Task: estimate the r²SCAN result for the (010) surface of Mg2InSbN4 [Pmn21] (ending in Mg2N2 over InSbN, from the bulk band edges).
Answer: electron affinity χ 3.7 eV